DFT results

With LAK on r²SCAN geometries, we obtain for an O atom (bonded to 4 Zn; 2.81 Å from the defect) at an O vacancy holding two H (charge +2; as one H on metal and a hydroxyl; the missing O was bonded to 4 Zn; nearest metals Zn at 2.1 Å, Zn at 2.2 Å, Zn at 2.3 Å, Zn at 2.8 Å and Zn at 3.7 Å) in amorphous Ga-Zn oxide (Ga:Zn = 1:5) (remark: such values missed their lab check; a learned potential made the glass) a quadrupole coupling C_Q of ¹⁷O of 2.65 MHz.